DFT-HSE06 gives a (100) thin film of Fe3Ir (t_film ≈ 8 Å, surface ∥ parent {0001}_hex, Co replacing the outermost Fe) (remark: doubtful) a magnetic moment per atom of 2.14 Bohr magnetons per atom.